formula & space group & method & volume [Å³/atom] \\
\hline
Zr-Pd-Ga compound Zr$_{3}$Pd$_{4}$Ga$_{4}$ & Immm, no. 71 & r2SCAN & 17.0 \\